{"compound": "europium hafnate pyrochlore", "method": "DFT-HSE06", "remark": "the magnetic order is undecided", "magnetization M [Bohr magnetons per atom]": 1.09}
{"compound": "Sn5O6", "space_group": "P2_1/c", "method": "DFT-r2SCAN", "magnetization M [Bohr magnetons per atom]": 0.00}
{"compound": "Y2BeAlBO7", "space_group": "P2_1", "method": "DFT-r2SCAN", "magnetization M [Bohr magnetons per atom]": 0.00}
{"compound": "YNbC2", "space_group": "Pnma", "method": "DFT-r2SCAN", "magnetization M [Bohr magnetons per atom]": 0.00}
{"compound": "RbNaDy2O4", "space_group": "P6_3/mmc", "method": "DFT-PBEsol", "remark": "4f moments left out", "magnetization M [Bohr magnetons per atom]": 0.00}
{"compound": "Lu2Mg2Ga2HfGeO12", "space_group": "Ibca", "method": "HSEsol", "magnetization M [Bohr magnetons per atom]": 0.00}
{"compound": "Ge7Si", "space_group": "R3m", "method": "DFT-r2SCAN", "magnetization M [Bohr magnetons per atom]": 0.00}
{"compound": "ZnSc2Se4", "space_group": "Fd-3m", "method": "DFT-r2SCAN", "magnetization M [Bohr magnetons per atom]": 0.00}